Computed values

According to rVV10, SnZnSeTe (space group Amm2) has an E<sub>form</sub> of -0.12 eV atom⁻¹.